Calculated properties

Si-Si bond cleavage in Si(SiH₃)F₂-SiH₃ (a cluster model of silicon) by HF in aqueous solution, explicit solvation by 3 further H2O, 1 mol dm⁻³ etchant, by an associative mechanism by ωB97M-V/SMD//B3LYP-D4 (remark: this method missed its lab check) => gas-phase electronic energy component of the Gibbs free energy of activation at 25 °C 123.4 kJ/mol, contribution of implicit solvation to the free energy of activation at 25 °C -97.2 kJ/mol, zero-point energy contribution to the Gibbs free energy of activation at 25 °C -5.8 kJ/mol, thermal enthalpy component of the free energy barrier at 25 °C 1.3 kJ/mol, entropy term (-TΔS) of the free energy barrier at 25 °C 48.0 kJ/mol